r2SCAN+rVV10//rev-vdW-DF2 predicts that the reaction AlH(CH3)2* → Al(CH3)2* + H* on Al-terminated RuAl(100) precovered with 11.2 CO per nm² (1.07 nm² cell) (remark: the same calculation in rev-vdW-DF2 missed its lab check on clean surfaces' barriers; the surface itself rearranges; the layer rearranges into a higher form than its reference, and a lower one may exist; it binds differently on the clean surface) has a transition-state energy relative to that on the clean surface, both referenced to the gas phase of 1.63 eV.
r2SCAN+rVV10 predicts that a Ta atom (in C8H24N4Ta; bonded to 4 N, and to N of the surface) of reacted Ta(NMe2)5 (split into C8H24N4Ta (on Al and N) and C2H6N (on Al)) on bare AlN (10-10) substrate (surface concentration Γ = 0.59 nm⁻²) (remark: other products may be lower) has a minimum bond distance r_min(Ta–N) of 1.96 Å, a d_max(Ta–N) of 2.29 Å, a Ta–N bond length to the surface of 1.97 Å and a height h above the top non-H atom of the adsorbate-free slab of 2.1 Å.
HSE06 on r2SCAN geometries gives a Zn atom (bonded to 4 O; 3.48 Å from the defect) at interstitial H (charge +1; as a hydroxyl; nearest metals Zn at 2.3 Å, Zn at 2.4 Å, Zn at 2.5 Å, Ga at 2.8 Å and Zn at 2.8 Å) in a-InGaZnO (In:Ga:Zn = 1:3:6) (remark: such values missed their lab check; a learned potential made the glass) a QCC C_Q for Zn-67 of 16.8 MHz.
DFT (LDA) gives polar Pca2₁ HfO2 with cation-site fractions of 3.12% Ca and 6.25% Nb (no applied stress, one quasirandom Hf29Nb2CaO64 supercell, single-domain homogeneous reversal by way of the T phase (P4_2/nmc)) (remark: not checked against measurements) an energy barrier to polarisation reversal, ΔEb of 66.8 meV per formula unit, an E_reversed − E_initial (dopants fixed in place) of -3.7 meV per formula unit and a spontaneous polarization Ps (half the switched charge along c) of 57.1 μC cm⁻².